{"compound": "(01-12)-oriented SnNiF6 surface", "space_group": "R-3, no. 148", "system": "a half layer of F termination above 2 F and NiSn, from the bulk band edges", "method": "DFT-HSE06", "ionisation energy [eV]": 10.51}
{"compound": "(100)-oriented Ba5As4 surface", "space_group": "Cmce, no. 64", "system": "As termination above 2 Ba, from the bulk band edges", "method": "DFT-HSE06", "ionisation energy [eV]": 4.33}
{"compound": "(010)-oriented CdCu2GeSeS3 surface", "space_group": "Cm, no. 8", "system": "a half layer of CuS termination above CdGeSeS, from the bulk band edges", "method": "DFT-HSE06", "ionisation energy [eV]": 6.23}
{"compound": "(010)-oriented VCa2O4 surface", "space_group": "Pbam, no. 55", "system": "CaO termination above O, from the bulk band edges", "method": "r2SCAN+U", "ionisation energy [eV]": 3.34}
{"compound": "ruthenium sesquisilicide (Ru2Si3)", "space_group": "Pbcn, no. 60", "system": "(100) surface, Si termination above Si and Ru, from the bulk band edges", "method": "DFT-r2SCAN", "ionisation energy [eV]": 5.07}
{"compound": "(010)-oriented CrSiF6 surface", "space_group": "P-1, no. 2", "system": "F termination above 2 F, from the bulk band edges", "method": "DFT-HSE06", "ionisation energy [eV]": 7.29}
{"compound": "NbOI2", "space_group": "C2", "system": "(401) surface, ending in I over I, NbO, I and NbO, from the bulk band edges", "method": "DFT-HSE06", "ionisation energy [eV]": 6.16}
{"compound": "(101)-oriented PtNd2BaO5 surface", "space_group": "P4/mbm, no. 127", "system": "Nd termination above 2 O, from the bulk band edges", "method": "DFT-r2SCAN", "remark": "4f levels left out", "ionisation energy [eV]": 4.09}
{"compound": "(121)-oriented ordered SrTe0.75S0.25 surface", "space_group": "P2/c, no. 13", "system": "Sr termination above Sr2Te3S, from the bulk band edges", "method": "r2SCAN+rVV10", "ionisation energy [eV]": 4.59}
{"compound": "PdTe2O5", "space_group": "C2/c", "system": "(110) surface, ending in Te (out of TeO2) over O, 2 O (out of TeO2) and Te, from the bulk band edges", "method": "r2SCAN+rVV10", "ionisation energy [eV]": 4.56}
{"compound": "(20-1)-oriented TeSe5 surface", "space_group": "C2, no. 5", "system": "a half layer of Te termination above Se, from the bulk band edges", "method": "DFT-HSE06", "ionisation energy [eV]": 5.27}
{"compound": "Mg2CdSeS2", "space_group": "Cmc21", "system": "(100) surface, ending in CdSe over MgS, from the bulk band edges", "method": "DFT-HSE06", "ionisation energy [eV]": 7.15}
{"compound": "(010)-oriented CoAgF5 surface", "space_group": "C2/c, no. 15", "system": "a half layer of Ag2Co2 termination above 2 F, from the bulk band edges", "method": "r2SCAN+U", "ionisation energy [eV]": 8.12}
{"compound": "(100)-oriented C8H12CoN2O4S surface", "space_group": "Pmc21, no. 26", "system": "H termination above N, from the bulk band edges", "method": "DFT-HSE06", "ionisation energy [eV]": 6.85}
{"compound": "(101)-oriented Sn2KCl5 surface", "space_group": "I4/mcm, no. 140", "system": "a half layer of Cl termination above Cl and Sn, from the bulk band edges", "method": "r2SCAN+rVV10", "ionisation energy [eV]": 6.55}
{"compound": "(111)-oriented MgCa3Te4 surface", "space_group": "P4/mmm, no. 123", "system": "CaTe termination above MgTe, from the bulk band edges", "method": "r2SCAN+rVV10", "ionisation energy [eV]": 4.65}